{"formula": "V adatom on Rh(110)", "xc": "PBEsol", "remark": "the adatom is metastable, as it's lower once it enters or rearranges the surface; functionals disagree on its spin", "minimum adatom–Rh distance in the ground-state adsorption geometry [Å]": 2.33, "perpendicular height over the clean surface's highest atom, in the most favorable site [Å]": 1.05, "Bader partial charge at the energetically preferred site [e]": 0.96, "abs(ms) of the adatom from Hirshfeld partitioning, lowest-energy adsorption site [Bohr magnetons]": 0.00}